the reaction Ru(CH3)Cp(CO)2* → RuCp(CO)2* + CH3* on Ru(0001) precovered with 6.3 CH3 per nm² (in-plane cell area 1.59 nm²) was studied in harmonic transition-state theory on rev-vdW-DF2 (remark: this method missed its lab check on clean surfaces' barriers; the layer rearranges into a higher form than its reference, and a lower one may exist; the search may have missed a lower arrangement of the layer; any barrier to entering the layer is left out; may be too fast, as any rise to the separated fragments isn't counted), where its log10 of the reactive uptake coefficient at 300 °C, excluding site blocking by the layer equals -3.5. Within harmonic transition-state theory on rev-vdW-DF2, H abstraction from HCOOH* forming COOH* and H* on Ir(111) functionalized with 3.1 acac per nm² (1.61 nm² cell, acac: acetylacetonate) (remark: this method missed its lab check on clean surfaces' barriers; the layer has a lower arrangement that the search missed; counts from the reactant's rearranged layer; the top may be too high, as its layer is in a higher form than the reactant's; the search may have missed a lower arrangement of the layer; any barrier to entering the layer is left out) is found to have a log10 of the reactive uptake coefficient at 300 °C, excluding site blocking by the layer of -4.2.